HSE gives an O vacancy in the interfacial region between Al2O3 and the As-terminated In0.5Ga0.5As(001) substrate (2.1 Å into the amorphous Al2O3 from interface 2, the lower As-terminated (001) face of In0.5Ga0.5As against Al2O3, at a site bonded to 3 Al) (remark: one site in one model; shallow levels aren't counted) a q (E_VBM ≤ EF ≤ E_CBM, In0.5Ga0.5As) of 0.00 e.